r2SCAN predicts that VCaSrO<sub>4</sub> in I4mm (remark: doubtful: it includes the strain energy of another functional's geometry) has a ΔH<sub>f</sub> of -3.04 eV atom⁻¹.